Simulation summary

Within PBEsol, Al at the Ga position (AlGa) (12-fold site) in intermetallic AgGa6 (space group P4/mmm) (1 out of 24) is found to have a substitution energy of -0.08 eV.
Within PET-OMat-S (machine-learned potential), Fe substituting for Au in δ-AuSn (space group P63/mmc) (1 in 16) is found to have a substitution energy of 1.13 eV.